{"formula": "Cr5FeAs3", "sg": "Imm2", "xc": "DFT-PBE", "largest spin moment on one atom [μB]": 2.570}
{"formula": "anatase titanium dioxide", "case": "-0.5% uniaxial strain along [110]", "xc": "Buckingham (force field)", "energy relative to the unstrained cell [meV/atom]": 0.148, "uniaxial stress, positive in tension [GPa]": -0.816}
{"formula": "YAlSi2O7", "sg": "C2", "xc": "DFT-PBEsol", "remark": "doubtful", "formation energy [eV/atom]": -3.10}
{"formula": "InAgO", "sg": "P-42m", "xc": "optB88-vdW", "density of states within about 0.4 eV of the Fermi level [states/eV per atom]": 0.206}
{"formula": "CdMgSSe", "sg": "P3m1", "case": "-0.75% biaxial strain in the (0001) plane", "xc": "revTPSS", "calculated band gap [eV]": 1.89}
{"formula": "cadmium sulfide", "sg": "P6_3mc", "case": "-0.5% biaxial strain in the (10-10) plane", "xc": "GLLB-SC", "electron effective mass [m_e]": 0.17, "experimental value": "unstrained CdS (phase not stated): electron mass = 0.21 m_e (weighted average over directions)"}
{"formula": "Zr4PtZn", "sg": "C2/m", "case": "-1% biaxial strain in the (001) plane", "xc": "PW91", "density of states within about 0.2 eV of the Fermi level [states/eV per atom]": 0.690, "energy relative to the unstrained cell [meV/atom]": 2.588, "mean in-plane stress, positive in tension [GPa]": -2.115}
{"formula": "K2NaGaCl6", "sg": "Fm-3m", "xc": "SevenNet-0 (machine-learned potential)", "formation energy [eV/atom]": -1.66}
{"formula": "ZrTi5N6", "sg": "C2/m", "case": "+0.5% uniaxial strain along [100]", "xc": "MS2", "density of states within about 0.4 eV of the Fermi level [states/eV per atom]": 0.401}
{"formula": "tantalum phosphide", "sg": "I4_1md", "case": "-0.8% uniaxial strain along [100]", "xc": "PET-OMAD-S (machine-learned potential)", "lowest optical phonon at the zone centre (negative if imaginary) [cm⁻¹]": 133.8}
{"formula": "Mn2Fe2CoNi3", "sg": "P4mm", "xc": "PET-OMat-S (machine-learned potential)", "formation energy [eV/atom]": -0.01}
{"formula": "Li6AsPO8", "sg": "P23", "xc": "DFT (LDA)", "calculated smallest direct gap [eV]": 4.331}